When the MgCu2-type ScNi<sub>2</sub>(110)/trigonal BeF<sub>2</sub>(10-10) interface is calculated with r2SCAN+rVV10 with HSE06 band edges (remark: this method failed a lab check: a barrier's change between two metals on one substrate), the n-type Schottky barrier is 2.89 eV and the p-type Schottky barrier is 8.17 eV.

When the Pt/InGaP<sub>2</sub>(001) interface is calculated with r2SCAN with HSE06 band edges (remark: this method failed a lab check: a barrier's change between two contacts on one III–V crystal; this method failed a lab check: a barrier's change between two nitrides or other such compounds on Si or Ge), the n-type Schottky barrier is 0.96 eV and the p-type Schottky barrier is 0.77 eV.

When the β-Ta<sub>2</sub>N(11-2-1)/tetragonal CdSnAs<sub>2</sub>(110) interface is calculated with r2SCAN+rVV10 with HSE06 band edges (remark: this method failed a lab check: a barrier's change between two metals on one substrate), the n-type Schottky barrier is -0.41 eV and the p-type Schottky barrier is 0.59 eV.

We ran r2SCAN+rVV10 with HSE06 band edges on the orthorhombic NiSi(111)/orthorhombic PbBr<sub>2</sub>(001) interface (remark: this method failed a lab check: a barrier's change between two metals on one substrate) and found that its n-type Schottky barrier is 0.84 eV.

When single-layer BiOI in contact with TiSe<sub>2</sub> is calculated with r2SCAN+rVV10 with HSE06 band edges (remark: this method failed a lab check: a barrier's change between two contacts, against spectra), the n-type Schottky barrier is 0.537 eV.

When the tetragonal MoSi<sub>2</sub>(110)/orthorhombic Bi<sub>2</sub>SiO<sub>5</sub>(100) interface is calculated with r2SCAN+rVV10 with HSE06 band edges (remark: this method failed a lab check: a barrier's change between two metals on one substrate), the n-type Schottky barrier is 0.90 eV.

We ran r2SCAN+rVV10 with HSE06 band edges on Rh(111) on SiO2(111) (α-cristobalite structure) and found that its n-type Schottky barrier is 3.03 eV.

We ran r2SCAN with HSE06 band edges on the HfSn/InP(001) interface (remark: this method failed its lab check) and found that its n-type Schottky barrier is 0.32 eV.